Calculated properties

Calculations on SnHfO$_{4}$ (P-4m2, no. 115) with PBE yield a volume per atom of 11.6 Å^3/atom.

Calculations on the neutral point defect Rb$_{\mathrm{Cs}}$ in RbCsH$_{2}$ (R-3m, no. 166) (pure-element reservoirs, 28-atom supercell) with LDA yield an E$_{f}$ of 0.12 eV.

Calculations on the neutral point defect V$_{\mathrm{N}}$ (next to 3 Hf and 3 Ti) in HfTi$_{2}$CN$_{2}$ (P3m1, no. 156) (24-site supercell) with PBEsol yield a mean radial shift ⟨Δr⟩ of the defect's first neighbours (negative if inward) of 0.058 Å and a maximum host-atom displacement of 0.088 Å.

With LDA, we obtain for the (110) surface of γ-TiAl (P4/mmm) (12.0 Å film) a calculated bandgap energy of 0.00 eV. Measurements on bulk TiAl (phase not stated) find a band gap of 0 eV (metallic, no gap).

Calculations on the neutral point defect V$_{\mathrm{Li}}$ (14-fold site) in LiH$_{2}$N (C2, no. 5) (32-site supercell) with PBE yield a mean radial shift ⟨Δr⟩ of the defect's first neighbours (negative if inward) of -0.108 Å and a maximum host-atom displacement of 0.538 Å.

Calculations on AlGa$_{2}$PAs$_{2}$(010) surface (Imm2, no. 44) (8.0 Å slab) with PBE yield a calculated minimum vertical band gap of 1.465 eV.

With PET-OMat-S (machine-learned potential), we obtain for the neutral point defect H$_{\mathrm{i}}$ in PdSeS (P2$_{1}$/c, no. 14) (pure-element reservoirs, 24-atom supercell) (remark: doubtful: it includes the strain energy of another functional's geometry) an E$_{f}$ of 0.28 eV.

Calculations on Au(111) surface (Im-3m, no. 229) (13.1 Å slab) with PBEsol yield a nearest-neighbor distance averaged over all atoms of 2.736 Å, a film thickness t from the outermost nuclear positions of 11.72 Å and a shortest interatomic distance of 2.682 Å.

With PBEsol, we obtain for a (101) film of MnGa (about 9 Å thick ({111} on the underlying cubic axes)) a work function φ of 4.62 eV.

Calculations on the neutral point defect V$_{\mathrm{O}}$ (2-fold site) in La$_{2}$Si$_{3}$O$_{9}$ (P6$_{3}$/m, no. 176) (pure-element reservoirs, 28-atom supercell) with SevenNet-0+D3(BJ) (machine-learned potential) yield an E$_{f}$ of 5.45 eV.

Calculations on Br substituting for I (next to 3 Mn) in PbMnI4 (R-3m) (1 in 16) with r2SCAN+rVV10 (remark: doubtful: it includes the strain energy of another functional's geometry) yield a substitution energy E$_{sub}$ of -0.35 eV.

Calculations on HfN(10-10) surface (P6$_{3}$/mmc, no. 194) (8.1 Å slab) with r2SCAN (remark: doubtful: it includes the strain energy of another functional's geometry) yield a surface energy of 2.24 J/m2.

With LDA, we obtain for ilmenite-type SnMgO$_{3}$(11-20) surface (7.9 Å slab) an IP of 7.10 eV.

With SevenNet-0 (machine-learned potential), we obtain for ZnMgO$_{2}$ (R-3m, no. 166) an enthalpy of formation of -2.04 eV per atom.

With r2SCAN, we obtain for a neutral Ge vacancy in SiGe (P3m1) (36-atom cell) (remark: doubtful: the moment doesn't fit the electron count, so bands are partly filled on this k-mesh) a M$_{tot}$ per cell of 0.500 Bohr magnetons and a largest local magnetic moment (spin contribution) of 0.123 Bohr magnetons.

Calculations on CuTa(11-20) surface (P-6m2, no. 187) (5.6 Å slab) with PBE yield an average DOS within approximately ±0.2 eV of the Fermi level of 1.143 states/eV per atom.

With optB88-vdW, we obtain for the neutral point defect Si$_{\mathrm{i}}$ in Si (I4$_{1}$/amd, no. 141) (referenced to the elemental phases, 32 atoms per supercell, biaxial ε$_{∥}$ = +1% in (001)) (remark: doubtful: it includes the strain energy of another functional's geometry) an E$_{f}$ of 4.28 eV.

Calculations on a sheet of Bi3Se4 (R-3m) (1 layer) with r2SCAN+D4 yield a cleavage energy E$_{cl}$ of 0.23 J/m2.

With PBEsol+D3, we obtain for N substituting for O in wurtzite ZnO (P63mc) (25% N) a calculated widest band gap in the vicinity of the Fermi level of 0.405 eV and a calculated E$_{LUMO}$ − E$_{HOMO}$ of 0.000 eV. In the lab, undoped ZnO (P63mc) shows a band gap of 3.37 eV (300 K).

With PBEsol, we obtain for the neutral point defect V$_{\mathrm{F}}$ (3-fold site) in Y$_{3}$SiF$_{5}$ (P-62m, no. 189) (27-site supercell) (remark: doubtful) a M$_{tot}$ per cell of 0.332 Bohr magnetons and a largest local magnetic moment (spin contribution) of 0.054 Bohr magnetons.

Calculations on PbBaSO$_{6}$(110) surface (F-43m, no. 216) (5.9 Å slab) with optB86b-vdW (remark: doubtful: the cells may differ in a second way, such as a distortion that only some of them made, so their differences needn't come from the stated change) yield an average DOS within approximately ±0.2 eV of the Fermi level of 1.361 states/eV per atom.

With optB88-vdW, we obtain for a sheet of InGaSSe (P3m1) (4 layers) (remark: doubtful) an IP of 5.64 eV.

With revPBE, we obtain for the (001) surface of rutile SnO2 (P42/mnm) (4.8 Å film) an electron affinity (EA) of 5.35 eV. In experiments on SnO2 (rutile, P42/mnm), the electron affinity is 4.5 eV (approximate, from conduction band minimum versus vacuum).

With PBEsol, we obtain for the neutral point defect V$_{\mathrm{Nb}}$ in NbYO$_{4}$ (P2/c, no. 13) (24-site supercell) a M$_{tot}$ per cell of 5 Bohr magnetons.

Calculations on Mo(001) surface (4.7 Å slab) with PBE yield a nearest-neighbor distance averaged over all atoms of 2.667 Å, a film thickness t from the outermost nuclear positions of 2.914 Å and a shortest interatomic distance of 2.667 Å.

Calculations on Nb$_{3}$CN$_{2}$ (P-6m2, no. 187) with PBE yield a softest optical mode frequency at q = 0 (negative if unstable) of 153.2 cm^-1.

With PBEsol, we obtain for NiFeP$_{4}$(110) surface (P2/m, no. 10) (10.0 Å slab) (remark: doubtful) an average DOS within approximately ±0.2 eV of the Fermi level of 0.264 states/eV per atom.

With MACE-MPA-0 (machine-learned potential), we obtain for the neutral point defect Si$_{\mathrm{Ge}}$ in V$_{6}$GeSi (Pm-3, no. 200) (pure-element reservoirs, 32-atom supercell) an E$_{f}$ of -0.55 eV.

With LDA, we obtain for a free-standing 2D crystal of FeS an average DOS within approximately ±0.4 eV of the Fermi level of 0.530 states/eV per atom.

With rev-vdW-DF2, we obtain for Bi substituting for Mo (site 1 of 4) in Mo2SeTe3 (Pmm2) (25% Bi) a calculated E$_{LUMO}$ − E$_{HOMO}$ of 0.000 eV.

With PBE, we obtain for SnPbCdS$_{3}$ (Pm, no. 6) a calculated bandgap energy of 0.21 eV.

Calculations on MoSi$_{3}$C$_{4}$ (P3m1, no. 156) with PET-OMAD-S (machine-learned potential) yield a bulk modulus K of 213 GPa.